F-modified (100) Si (2×1 reconstruction, starting termination of 1 OH + 1 H per dimer, OH on one side of the row only, 3.4 F-for-OH substitutions per nm²), recoil ejection of SiF from the surface, whole SiF group kicked along the outward surface normal, 3 Si–Si bonds to the surface, group's Si atom 1.51 Å below the topmost atom, 1.18 nm² cell, 0 K | DFT-r2SCAN | ⟨d(Si-Si)⟩ to the surface before the kick 2.37 Å | Si-F bond length within the group before the kick 1.62 Å | summed Bader atomic charges of the moiety before the momentum kick -0.08 e
added oxygen atom in amorphous Hf41Si11N48, avg. over cells, site of lowest energy | DFT-r2SCAN (remark: a most stable site has a host atom moved to another place, and a lower one may have been missed; a learned potential made the glass) | r_min from O to the host 2.07 Å | O coordination number 3.7
monoclinic hafnium oxide, N–Cu complex (N_O–Cu_i), charge +1, spin 1/2, on the O site with 3 Hf at a mean 2.08 Å, about C1 symmetry, nucleus: Cu with 1 N at 1.90 Å, 3 O at 1.94 to 1.95 Å and 2 Hf at 2.52 to 2.54 Å, part of the defect and with the most spin | r2SCAN on HSE06 geometries (remark: transition-metal guests' couplings missed their lab check; much of the isotropic part may be the PAW potential's error; the orbital term is left out, and may be large) | ⁶³Cu isotropic hyperfine constant -208 MHz
w-aluminum nitride, Ga–vacancy complex (Ga_Al–V_N), q = +3 | DFT-r2SCAN | mean Bader charge per atom for 3 N atoms lying 2.3 Å from the defect center -2.12 e | mean Bader charge per atom for 2 Al atoms lying 2.9 Å from the defect center 2.34 e | Bader charge of one Al atom 3.0 Å from the defect center 2.42 e | Bader charge of one Al atom 3.2 Å from the defect center 2.39 e | mean Bader charge per atom for 2 N atoms lying 3.3 Å from the defect center -2.40 e | mean Bader charge per atom for 2 Al atoms lying 3.6 Å from the defect center 2.41 e
clean α-Al2O3(0001), N atom (in NH2; bonded to 2 H, and to Al of the surface) of the adsorbed product of the step NH3 → NH2* + H* (NH3 dissociates at a bond to H), surface concentration Γ = 0.73 nm⁻² | PBEsol ΔSCF on r2SCAN+rVV10 geometries (remark: the product may have lower forms) | binding energy Eb of the nitrogen 1s level with respect to the vacuum level of the surface without adsorbates (calibrated to one measured line) 402.44 eV
magnesium oxide (MgO) [Fm-3m], Li–Ti complex (Li_Mg–Ti_Mg), q = 0, S = 1/2, approximate Cs symmetry | r2SCAN on HSE06 geometries | N↑ − N↓ summed over all Li atoms 0.00 electrons | N↑ − N↓ summed over all Mg atoms 0.01 electrons | N↑ − N↓ summed over all O atoms 0.10 electrons | N↑ − N↓ summed over all Ti atoms 0.88 electrons
MoS2, recoiling Mo atom, 2H polytype, bonded to 6 S, 150-atom cell at 0 K, at r2SCAN+rVV10's lattice, kicked along [-1 0.5 0.5 0.29], 24° from pointing at a bonded neighbour, on a line that passes 1.0 Å from the S atom 2.2 Å ahead, one trajectory after a recoil of 20.6 eV | RPBE on r2SCAN geometries (remark: not checked against measurements) | maximum potential energy along the trajectory relative to the perfect crystal 15.34 eV
ZB indium phosphide, H interstitial defect, charge 0, spin 1/2, about C3v symmetry, nucleus: P with 1 H at 1.46 Å and 3 In at 2.57 Å, 3.02 Å from the atom with the most spin | PBEsol on HSE06 geometries (remark: this charge is never the stable one) | ∫(ρ↑ − ρ↓) dV over the atom's Voronoi cell 0.084 electrons
C [Fd-3m], S on C's site next to interstitial H, charge +1, C3v symmetry | DFT-r2SCAN | d(H–S) at the defect 1.275 Å | total spin moment m_spin 0 Bohr magnetons
N(CH3)4⁺-assisted Si–Ge cleavage by aqueous OH⁻ in the SiH(GeH3)2-GeH3 model of SiGe, explicit solvation by 3 extra waters, 1 molar etchant in preassociated form, associative channel | LC-ωPBE-D3(BJ)/SMD//B3LYP-D4 (remark: this method missed its lab check; no saddle was found, so a constrained structure stands in for it) | Gibbs free energy of TS2 (Si–Ge bond cleavage) relative to the separated reactants at 25 °C 51.6 kJ mol⁻¹
bare Rh(111), band of the symmetric C-H stretch of CH3 bonded to Al and Rh (one mode per cell) at the reacting site before the step Cl* + AlMe2* → AlMe2Cl (earlier: AlMe2Cl monomer dissociates at its bond to Cl), 1.0 nm² cell | rev-vdW-DF2 | average bond length for the stretching mode 1.106 Å
amorphous Ga2O3, Ga atom (bonded to 5 O; 2.94 Å from the defect) at an O vacancy holding one H (charge +1; as H on metal; the missing O was bonded to 3 Ga; nearest metals Ga at 1.9 Å, Ga at 2.2 Å, Ga at 2.6 Å, Ga at 2.7 Å and Ga at 2.9 Å) | LAK on r2SCAN geometries (remark: such values missed their lab check; a learned potential made the glass) | quadrupole interaction constant C_Q of the ⁷¹Ga nucleus 17.1 MHz
the reaction Ni(cyclo[C(CHCH3)CHCHCHCH])* → Ni* + cyclo[C(CHCH3)CHCHCHCH]* on Ni/Si-terminated NiSi(010) (axes b < a < c) | harmonic transition-state theory on optB88-vdW//rev-vdW-DF2 (remark: the same calculation in rev-vdW-DF2 missed its lab check on barriers; a bond is so stretched that an adsorbate may be little more than its pieces; the barrier may be far too high, as the path may not begin at the reactant's lowest pose; the path may not begin at the reactant's pose) | log₁₀ of the forward rate constant kf (s⁻¹) at 200 °C 3.3 | log₁₀ of the forward rate constant kf (s⁻¹) at 300 °C 4.9 | log₁₀ of the forward rate constant kf (s⁻¹) at 400 °C 6.1
gallium arsenide (GaAs) [F-43m], iron replacing gallium at the arsenic core of the Lomer edge dislocation, Burgers vector 1/2⟨110⟩, line along ⟨110⟩, glide plane (001), core structure: 5/7 ring, one defect per 16.0 Å of line | DFT-r2SCAN (remark: this method missed its lab check in Si; may be much too strong, as the cell's other dislocations add to the shear; the clean dislocation would itself be charged; includes the potential of a charged line, which depends on the cell; the crystal between the cell's cores is strongly sheared) | binding energy to the dislocation in charge state -1 (positive = attractive) 0.77 eV
β-Si3N4(10-10) (4.5 NH2/nm², 4.5 NH/nm²) after uptake of 4.5 HCl/nm², cell area 1.32 nm² | RPBE//r2SCAN+rVV10 | ΔE_vac vs. the unmodified surface (referenced to the potential deep in the slab) 1.09 eV
Hf-O bond breaking by H2O2(aq), without O-O scission, in HfO2 modeled as a Hf(OH)3-OHf(OH)3 cluster, extra explicit waters: 3, etchant: 1 M, path: new group binds to the metal first | PBE0-D3(BJ)/SMD//B3LYP-D4 (remark: this method missed its lab check; includes the metal's uptake of water; the metal may hold too few waters; forms with a further bridge, which can be much lower, were left out) | relative Gibbs energy of the pre-reactive complex (25 °C, separated reactants as zero) -64.8 kJ mol⁻¹ | Gibbs free energy of the first transition state (Hf-O bond formation) relative to the separated reactants at 25 °C -51.0 kJ mol⁻¹ | free-energy difference at 25 °C (first intermediate, with the bond intact and a non-water entering group attached to the metal, minus separated reactants) -73.4 kJ mol⁻¹ | Gibbs free energy of the second intermediate (bond intact, new non-water ligand on the metal) relative to the separated reactants at 25 °C -90.1 kJ mol⁻¹ | ΔG(separated reactants → Int3, 25 °C) with the bond unbroken and a new metal-bound group other than H₂O -89.2 kJ mol⁻¹ | ΔG_TS4 relative to the sum of the isolated reactants (Hf-O scission, T = 25 °C) -43.1 kJ mol⁻¹
(101) surface of α-cristobalite SiO2 with a single-silanol density of 4.9 nm⁻², C atom (in C10H15Sr; bonded to 3 H and C; one of 5 alike) of reacted Sr(C5Me5)2 (split into C10H15Sr (on O) and C10H16 (with H from the slab, with no bond to the surface)), surface concentration Γ = 0.61 nm⁻² | r2SCAN ΔSCF on r2SCAN+rVV10 geometries (remark: not checked against measurements; other products may be lower) | core-level C 1s binding-energy shift (relative to C bonded to 3 H and C in gaseous Sr(C5Me5)2) -0.43 eV | initial-state part of the C 1s shift (relative to C bonded to 3 H and C in gaseous Sr(C5Me5)2) 0.25 eV | final-state (screening) part of the C 1s shift (relative to C bonded to 3 H and C in gaseous Sr(C5Me5)2) -0.68 eV
Ge(100)-(2×1) with one SH and one H on each dimer, all SH on the same side of the dimer row, recoil ejection of H from the surface, T = 0 K, cell area A = 1.28 nm², outward recoil ⊥ surface, outermost H bound to 1 surface S | DFT-r2SCAN (remark: this method missed its lab check on differences between elements' cohesive energies) | energy cost of removing a neutral hydrogen atom with all atomic positions fixed 3.69 eV
interface-adjacent O vacancy for o-Hf0.5Zr0.5O2(100) on a-Al2O3, 1.0 Å into the amorphous Al2O3 from interface 2, at a site bonded to 2 Al + 1 Zr, Fermi level at the VBM of orthorhombic Hf0.5Zr0.5O2, against O2 molecules | DFT-HSE06 (remark: one site in one model; a lower structure may be missing; not checked against measurements) | formation energy, charge state +2 -0.80 eV
bixbyite indium oxide, In-site Zn, on In bonded to 6 O at 2.19 Å on average, magnetization 2 μB per cell at charge +1 and 1 μB per cell at charge 0 | DFT-HSE06 (remark: the same atoms are lower as another defect; such barriers missed their lab check, and real ones can be far lower) | activation barrier for capture of an electron at charge +1, Marcus model 0.38 eV
amorphous In-Ga oxide (In:Ga = 3:1), O atom (bonded to 4 In at 2.09 to 2.41 Å), defect-free, quenched sample 8 | LAK on r2SCAN geometries (remark: such values missed their lab check; a learned potential made the glass; the sign means little, as η is near 1) | ¹⁷O quadrupolar coupling constant C_Q 2.86 MHz
amorphous 2:3:1 indium-gallium-zinc oxide, Ga atom (bonded to 5 O; 2.96 Å from the defect) at an O vacancy holding one H (charge -1; as H on metal; the missing O was bonded to 2 In and 2 Ga; nearest metals In at 1.6 Å, In at 2.1 Å, Ga at 2.2 Å, Ga at 2.3 Å and Zn at 3.4 Å) | HSE06 on r2SCAN geometries (remark: such values missed their lab check; a learned potential made the glass; metals trap two of the electrons, and in HSE06 such forms are almost never as stable as charge +1) | quadrupole interaction constant C_Q of the ⁷¹Ga nucleus 10.1 MHz
HfSiO4 [I41/amd], Al on Si's site next to F on O's site, in its lowest form at each charge | DD-r2SCAN (remark: not checked against measurements) | (+1/0) defect level above the top of the valence band 0.98 eV | d(ET − EV)/dp, +1/0 level -6 meV/GPa | d[EC − ε(+1/0)]/dP 30 meV/GPa
bare CoSi2(111), ending in a Si-Co-Si trilayer, ordered monolayer of the amine C12H27N (R-NH2 → RNH2*, R = dodecyl), surface density 5.47 molecules per nm², 2 in each cell | optB88-vdW on rev-vdW-DF2 geometries (remark: this kind of calculation missed its lab check; such changes were mostly too negative; noisy by about 0.05 eV; not every molecule is bonded to the surface) | work function shift ΔΦ on coating -2.67 eV